Calculated properties

WC gives hexagonal PbIr (P63/mmc, #194) an average DOS within approximately ±0.4 eV of the Fermi level of 0.602 states/eV per atom.
PBEsol gives monoclinic Sn2AlAg3Sr6 (C2, #5) an average DOS within approximately ±0.4 eV of the Fermi level of 0.704 states/eV per atom.
r2SCAN+rVV10 predicts that Pd2InF8 (C2/m) has an average DOS within approximately ±0.4 eV of the Fermi level of 0.216 states/eV per atom.
r2SCAN gives CrTe2 (Pa-3) an average DOS within approximately ±0.4 eV of the Fermi level of 0.674 states/eV per atom and a maximum spin magnetic moment on a single atom of 3.457 μ_B.
r2SCAN predicts that 9R-BaRuO3 (R-3m) (+5.4% shear strain between [1-100] and [11-20]) has an average DOS within approximately ±0.4 eV of the Fermi level of 0.584 states/eV per atom, an energy difference ΔE with respect to the unstrained lattice of 6.835 meV/atom and a shear stress τ of 2.893 GPa.
OFR2 gives orthorhombic FeCaSrBaO5 (Imm2, #44) an average DOS within approximately ±0.4 eV of the Fermi level of 0.287 states/eV per atom and a spin polarisation near the Fermi level of -67.76 %.
BLYP gives orthorhombic V2NbTa4 (Cmmm, #65) an average DOS within approximately ±0.4 eV of the Fermi level of 1.044 states/eV per atom.
HISS+SOC predicts that Zr4C3O (Pm-3m) has an average DOS within approximately ±0.4 eV of the Fermi level of 0.196 states/eV per atom and a max. Γ phonon freq. (computed cell) of 572.5 cm-1.
LDA gives orthorhombic AgPdC4N4 (Cmcm, #63) an average DOS within approximately ±0.4 eV of the Fermi level of 0.273 states/eV per atom.
r2SCAN gives triclinic MoTa5 (P-1, #2) an average DOS within approximately ±0.4 eV of the Fermi level of 1.071 states/eV per atom.
HSE12+SOC gives tetragonal Ga3Y6Mg2Si (I4mm, #107) an average DOS within approximately ±0.4 eV of the Fermi level of 0.431 states/eV per atom.
HISS gives HfNbPd (P4/nmm) an average DOS within approximately ±0.4 eV of the Fermi level of 0.620 states/eV per atom.